crystal	system	method	remark	result
gaseous Si(NH2)3(OSi(OCH3)2(CH2CH2CH3))	-	ωB97X-D3(BJ)	-	dipole moment 1.41 D
gaseous SbMe2(NH2)	-	PBE0-D3(BJ)	-	dipole moment 1.22 D; HOMO energy -6.66 eV; calculated HOMO-LUMO gap 6.29 eV; zero-point energy 256.2 kJ/mol; standard entropy at 298 K 366 J/(mol K); harmonic wavenumber of the strongest infrared band 522 cm-1
gaseous Pd(iPr-fmd)2	iPr-fmd: N,N'-diisopropylformamidinato	PBE0-D3(BJ)	-	dipole moment 0.39 D; HOMO energy -5.50 eV; calculated HOMO-LUMO gap 4.84 eV; zero-point energy 1138.5 kJ/mol; standard entropy at 298 K 680 J/(mol K); harmonic wavenumber of the strongest infrared band 1638 cm-1
pair of neutral Al and Rh atoms in vacuum	lowest-energy state found, μ > 0 for Rh(δ+) polarity	scalar-relativistic r2SCAN	-	dipole moment (0.5 Å apart) 0.89 D; dipole moment (0.6 Å apart) 2.58 D; dipole moment (0.7 Å apart) 2.01 D; dipole moment (0.8 Å apart) 2.20 D; dipole moment (0.9 Å apart) 2.11 D; dipole moment (1 Å apart) 3.02 D
pair of neutral Sc and Ru atoms in vacuum	lowest-energy state found, μ > 0 for Ru(δ+) polarity	scalar-relativistic r2SCAN	-	dipole moment (0.25 Å apart) 1.95 D; dipole moment (0.3 Å apart) 1.20 D; dipole moment (0.35 Å apart) -0.92 D; dipole moment (0.4 Å apart) -1.78 D; dipole moment (0.45 Å apart) -4.10 D; dipole moment (0.5 Å apart) -4.82 D
an isolated pair of neutral Cu and Ba atoms	lowest electronic state found, positive if the Ba end is positive	scalar-relativistic r2SCAN	-	dipole moment (2.2 Å apart) 2.20 D; dipole moment (2.4 Å apart) 2.32 D
gaseous OsCp	name: (cyclopentadienyl)osmium	ωB97M-V without VV10//ωB97X-D3(BJ)	a structure keeps a stray imaginary mode	dipole moment 2.67 D
gaseous Cu(C10H19N2)2 (C10H19N2 has SMILES C[N-]C(C)=CC(C)=NCC(C)C)	from the crystal with space group C2/c, 2 formula units per primitive cell	rev-vdW-DF2	-	dipole moment 0.46 D; mean Cu-N bond length 1.961 Å
an isolated pair of neutral Ni and Kr atoms	lowest electronic state found, positive if the Kr end is positive	scalar-relativistic r2SCAN	-	dipole moment (2 Å apart) 1.38 D; dipole moment (2.2 Å apart) 2.78 D; dipole moment (2.4 Å apart) 2.46 D; dipole moment (2.6 Å apart) 2.07 D; dipole moment (2.8 Å apart) 1.65 D
an isolated pair of neutral H and Zn atoms	lowest electronic state found, positive if the Zn end is positive	scalar-relativistic r2SCAN	-	dipole moment (1.2 Å apart) -0.27 D; dipole moment (1.3 Å apart) -0.09 D; dipole moment (1.4 Å apart) 0.10 D
gaseous RuH(SiHCl2)(dmbd)(CO)2	dmbd: 2,3-dimethylbutadiene	ωB97X-D3(BJ)	-	dipole moment 5.52 D
pair of neutral P and Ni atoms in vacuum	lowest-energy state found, μ > 0 for Ni(δ+) polarity	scalar-relativistic r2SCAN	-	dipole moment (0.5 Å apart) 2.00 D; dipole moment (0.6 Å apart) 3.25 D; dipole moment (0.7 Å apart) 5.54 D; dipole moment (0.8 Å apart) -0.20 D; dipole moment (0.9 Å apart) -0.35 D; dipole moment (1 Å apart) -0.06 D
gaseous Al(CH2SiH2CH2SiH2OCH(CH3)2)(CH3)2	-	ωB97X-D3(BJ)	-	dipole moment 4.27 D
pair of neutral Si and I atoms in vacuum	lowest-energy state found, μ > 0 for I(δ+) polarity	scalar-relativistic r2SCAN	-	dipole moment (0.25 Å apart) 4.40 D; dipole moment (0.3 Å apart) 4.14 D; dipole moment (0.35 Å apart) 3.11 D; dipole moment (0.4 Å apart) -2.85 D; dipole moment (0.45 Å apart) -1.87 D; dipole moment (0.5 Å apart) -1.09 D
gaseous IrF4	-	PBE0-D3(BJ)	-	dipole moment 0.00 D; HOMO energy -10.01 eV; calculated HOMO-LUMO gap 4.21 eV; zero-point energy 23.8 kJ/mol; standard entropy at 298 K 332 J/(mol K)
gaseous Ru(EtCp)(HCOO)	-	ωB97X-D3(BJ)	-	dipole moment 1.79 D
an isolated pair of neutral Cr and Zr atoms	lowest electronic state found, positive if the Zr end is positive	scalar-relativistic r2SCAN	-	dipole moment (0.6 Å apart) -4.96 D; dipole moment (0.7 Å apart) -3.59 D; dipole moment (0.8 Å apart) -0.48 D; dipole moment (0.9 Å apart) 0.29 D; dipole moment (1 Å apart) 0.39 D; dipole moment (1.1 Å apart) 0.29 D
gaseous N2O	-	ωB97X-D3(BJ)	-	dipole moment 0.16 D
gaseous Rh(acac)(NH2)2	acac: acetylacetonate	ωB97X-D3(BJ)	-	dipole moment 1.07 D
gaseous VCl2	-	PBE0-D3(BJ)	-	dipole moment 0.01 D; HOMO energy -7.38 eV; calculated HOMO-LUMO gap 4.25 eV; zero-point energy 5.4 kJ/mol; standard entropy at 298 K 293 J/(mol K); harmonic wavenumber of the strongest infrared band 494 cm-1
gaseous WCpH	name: (cyclopentadienyl)hydridotungsten	ωB97M-V without VV10//ωB97X-D3(BJ)	-	dipole moment 1.94 D
gaseous Hf(iPr)Cl3	-	PBE0-D3(BJ)	-	dipole moment 1.61 D; HOMO energy -7.50 eV; calculated HOMO-LUMO gap 5.88 eV; zero-point energy 250.0 kJ/mol; standard entropy at 298 K 456 J/(mol K); harmonic wavenumber of the strongest infrared band 391 cm-1
gaseous SiMe3(Me-amd)	name: (N,N'-dimethylacetamidinato)trimethylsilane	ωB97M-V without VV10//ωB97X-D3(BJ)	-	dipole moment 2.25 D
pair of neutral Ne and Cd atoms in vacuum	lowest-energy state found, μ > 0 for Cd(δ+) polarity	scalar-relativistic r2SCAN	-	dipole moment (3 Å apart) -0.35 D
gaseous ReF3	name: rhenium trifluoride	ωB97M-V without VV10//ωB97X-D3(BJ)	-	dipole moment 0.00 D
an isolated pair of neutral Sn and Hg atoms	lowest electronic state found, positive if the Hg end is positive	scalar-relativistic r2SCAN	-	dipole moment (1.5 Å apart) 0.21 D; dipole moment (1.6 Å apart) 0.45 D; dipole moment (1.8 Å apart) 0.79 D; dipole moment (2 Å apart) 1.03 D; dipole moment (2.2 Å apart) 1.20 D; dipole moment (2.4 Å apart) 1.34 D
gaseous MeSO3H	name: methanesulfonic acid	ωB97M-V without VV10//ωB97X-D3(BJ)	-	dipole moment 3.79 D
gaseous CoI(CO)2	-	ωB97X-D3(BJ)	-	dipole moment 4.72 D
pair of neutral K and Tc atoms in vacuum	lowest-energy state found, μ > 0 for Tc(δ+) polarity	scalar-relativistic r2SCAN	-	dipole moment (2 Å apart) -5.64 D; dipole moment (2.2 Å apart) -5.72 D; dipole moment (2.4 Å apart) -5.62 D; dipole moment (2.6 Å apart) -5.67 D
gaseous ZrMeF	name: fluoro(methyl)zirconium	ωB97M-V without VV10//ωB97X-D3(BJ)	a ground state's spin is unsure	dipole moment 2.13 D
gaseous Mg(C2H12B2N)2(thf) (C2H12B2N has SMILES [BH3-][N+]([BH3-])(C)C)	from the crystal with space group Cc, 2 formula units per primitive cell	rev-vdW-DF2	-	dipole moment 3.93 D; mean Mg-O bond length 2.070 Å; mean Mg-B bond length 2.510 Å
gaseous HfCpH3	-	PBE0-D3(BJ)	-	dipole moment 2.07 D; HOMO energy -7.72 eV; calculated HOMO-LUMO gap 6.20 eV; zero-point energy 267.8 kJ/mol; standard entropy at 298 K 335 J/(mol K); harmonic wavenumber of the strongest infrared band 1671 cm-1